DFT results

Task: estimate the SevenNet-l3i5 (machine-learned potential) result for Co2Pd7Ni5 in P3m1, #156.
Answer: Hill shear modulus 56.13 GPa, Hill Young's modulus EH 152.2 GPa, elastic stiffness constant C11 262.0 GPa, elastic stiffness constant C12 152.0 GPa, elastic stiffness constant C13 112.8 GPa and elastic stiffness constant C33 301.0 GPa

Q: What does rigid-ion Morse (force field) give for ScAlO3 in P2_1/m, #11?
A: The Hill shear modulus is 71.01 GPa, the Hill Young's modulus EH is 186.3 GPa, the Poisson's ratio (Voigt–Reuss–Hill average) is 0.311, the aggregate compressional wave velocity VP is 8.698 km s⁻¹, the transverse wave speed cT in a polycrystalline solid is 4.551 km s⁻¹ and the elastic Debye temperature θD is 669.2 K.
When ScAlO3 (Pnma) is measured, the transverse speed of sound is 4.86 km/s (polycrystal, bulk density 4.15 g/cm3). When ScAlO3 (perovskite, Pnma) is measured, the shear modulus is 140 GPa (isotropic aggregate value) and the longitudinal speed of sound is 10.08 km/s (isotropic aggregate).

Task: estimate the PET-MAD-S 1.6 (machine-learned potential) result for Nb5S4 in I4/m.
Answer: Hill shear modulus 63.38 GPa, Hill Young's modulus EH 163.4 GPa, elastic stiffness constant C11 181.0 GPa, elastic stiffness constant C12 115.8 GPa, elastic stiffness constant C13 83.23 GPa and elastic stiffness constant C33 236.9 GPa

Q: What does PET-OMat-S (machine-learned potential) give for NiPtAl in Pnma, #62?
A: The Hill shear modulus is 50.47 GPa, the Hill Young's modulus EH is 138.7 GPa, the largest normal-mode wavenumber at the simulation cell's Brillouin-zone center is 332.2 1/cm, the enthalpy of mixing ΔH_mix from the Pnma end members Pt2Al and Ni2Al is -17.97 meV atom⁻¹, the Poisson's ratio (Voigt–Reuss–Hill average) is 0.374 and the aggregate compressional wave velocity VP is 4.630 km s⁻¹.

Task: estimate the PET-OMat-S (machine-learned potential) result for SrCa7Ni4 in P1.
Answer: Hill shear modulus 12.77 GPa, Hill Young's modulus EH 32.16 GPa, largest normal-mode wavenumber at the simulation cell's Brillouin-zone center 212.4 1/cm, enthalpy of mixing ΔH_mix from the C2/m end members Ca2Ni and Sr2Ni 3.733 meV atom⁻¹, Poisson's ratio (Voigt–Reuss–Hill average) 0.259 and aggregate compressional wave velocity VP 3.720 km s⁻¹

Task: estimate the PET-OMAD-S+D3(BJ) (machine-learned potential) result for ZrS2IBr in P-1, #2.
Answer: Hill shear modulus 15.36 GPa, Hill Young's modulus EH 38.36 GPa and Poisson's ratio (Voigt–Reuss–Hill average) 0.249

Q: What does PET-MAD-S 1.6 (machine-learned potential) give for PdSiGe2P2 in P1, #1?
A: The Hill shear modulus is 54.86 GPa, the Hill Young's modulus EH is 138.1 GPa, the largest normal-mode wavenumber at the simulation cell's Brillouin-zone center is 433.0 1/cm, the enthalpy of mixing ΔH_mix from the P1 end members PdSi3P2 and PdGe3P2 is 13.53 meV atom⁻¹, the Poisson's ratio (Voigt–Reuss–Hill average) is 0.258 and the aggregate compressional wave velocity VP is 5.692 km s⁻¹.

Task: estimate the rVV10 result for La2PbI2 in P-3m1, #164.
Answer: Hill shear modulus 11.57 GPa, Hill Young's modulus EH 29.94 GPa, elastic stiffness constant C11 47.44 GPa, elastic stiffness constant C12 18.39 GPa and elastic stiffness constant C13 15.84 GPa